DFT results

Formula & Space group & Theory & Result \\
\hline
Cs4Sn2Te7 & C2/c & r²SCAN+rVV10 & atomic volume 45.6 Å3/atom \\
Sr3Ga2O6 & I4/mmm & MPB, on r²SCAN with the gap of HSE06 & shortest wavelength with anomalous dispersion in a waveguide 735 nm \\